According to ωB97M-V//ωB97X-D3(BJ), gaseous SnH2Me (name: dihydrido(methyl)tin) has a Sn(5p) character of the attached electron's orbital at the anion's equilibrium geometry of 62 %, a Sn(5s) character of the attached electron's orbital at the anion's equilibrium geometry of 21 %, a H(1s) character of the attached electron's orbital at the anion's equilibrium geometry of 10 %, a C(2p) character of the attached electron's orbital at the anion's equilibrium geometry of 6 % and a root-mean-square orbital radius r_rms of the excess electron (relaxed anion) of 2.0 Å.
According to ωB97M-V//ωB97X-D3(BJ), gaseous SnH3(NEt2) (name: (diethylamido)trihydridotin) (remark: the ion is at best metastable) has a Sn(5p) character of the attached electron's orbital at the anion's equilibrium geometry of 40 %, a N(2p) character of the attached electron's orbital at the anion's equilibrium geometry of 19 %, a H(1s) character of the attached electron's orbital at the anion's equilibrium geometry of 17 %, a Sn(5s) character of the attached electron's orbital at the anion's equilibrium geometry of 15 %, a fraction of the relaxed anion's excess-electron orbital outside the occupied free-atom shells of 4 % and a root-mean-square orbital radius r_rms of the excess electron (relaxed anion) of 2.3 Å.
At the ωB97M-V//ωB97X-D3(BJ) level, gaseous SnF(NH2)2 (name: diamidofluorotin) shows a Sn(5p) character of the attached electron's orbital at the anion's equilibrium geometry of 33 %, a Sn(5s) character of the attached electron's orbital at the anion's equilibrium geometry of 29 %, a N(2p) character of the attached electron's orbital at the anion's equilibrium geometry of 24 %, a F(2p) character of the attached electron's orbital at the anion's equilibrium geometry of 5 % and a root-mean-square orbital radius r_rms of the excess electron (relaxed anion) of 2.0 Å.
At the ωB97M-V//ωB97X-D3(BJ) level, gaseous SnF(NH2)3 (name: triamidofluorotin) shows a Sn(5p) character of the attached electron's orbital at the anion's equilibrium geometry of 28 %, a N(2p) character of the attached electron's orbital at the anion's equilibrium geometry of 27 %, a Sn(5s) character of the attached electron's orbital at the anion's equilibrium geometry of 26 %, a F(2p) character of the attached electron's orbital at the anion's equilibrium geometry of 7 %, a fraction of the relaxed anion's excess-electron orbital outside the occupied free-atom shells of 6 % and a root-mean-square orbital radius r_rms of the excess electron (relaxed anion) of 2.1 Å.
According to ωB97M-V//ωB97X-D3(BJ), gaseous SnMe(NMe2) (name: (dimethylamido)(methyl)tin) has a Sn(5p) character of the attached electron's orbital at the anion's equilibrium geometry of 89 %, a N(2p) character of the attached electron's orbital at the anion's equilibrium geometry of 5 % and a root-mean-square orbital radius r_rms of the excess electron (relaxed anion) of 2.4 Å.
At the ωB97M-V//ωB97X-D3(BJ) level, gaseous SnMe(NH2) (name: amido(methyl)tin) shows a Sn(5p) character of the attached electron's orbital at the anion's equilibrium geometry of 89 %, a N(2p) character of the attached electron's orbital at the anion's equilibrium geometry of 6 % and a root-mean-square orbital radius r_rms of the excess electron (relaxed anion) of 2.3 Å.
According to ωB97M-V//ωB97X-D3(BJ), gaseous SnH2(OMe)2 (name: dihydridodimethoxotin) has a Sn(5p) character of the attached electron's orbital at the anion's equilibrium geometry of 46 %, an O(2p) character of the attached electron's orbital at the anion's equilibrium geometry of 24 %, a Sn(5s) character of the attached electron's orbital at the anion's equilibrium geometry of 18 %, a H(1s) character of the attached electron's orbital at the anion's equilibrium geometry of 5 % and a root-mean-square orbital radius r_rms of the excess electron (relaxed anion) of 2.0 Å.